First-principles data

adsorbed SiH2 on the distorted bare c-TaN(100) surface, 0.65 intact molecules per nm² by rev-vdW-DF2 (remark: the thin slab distorts; the surface is metastable, as it has a lower form; a bond of the surface opens) => shortest bond length between an Si atom of the adsorbate and an N atom of the surface 1.68 angstrom
SiH2I2 adsorbed on β-Si3N4(0001) with 6.0 NH2 and 6.0 NH per nm², coverage 0.67 per nm², intact by r2SCAN+rVV10 => shortest bond length between an Si atom of the adsorbate and an N atom of the surface 1.97 angstrom, shortest donor-H-to-acceptor distance in N-H···I hydrogen bonds from the surface 2.88 angstrom, largest-magnitude change in I-Si bond length on adsorption (signed) 0.270 angstrom, largest-magnitude change in Si-H bond length on adsorption (signed) 0.001 angstrom